Calculated properties

crystal & functional & remark & ΔE_diss(0 K) [eV] \\
\hline
formation of the OAc⁻ fragment ion from gas-phase Mg(OAc)₂⁻ by neutral loss of Mg(OAc) & ωB97M-V//ωB97X-D3(BJ) & not checked against measurements; the ion is at best metastable & 2.20 \\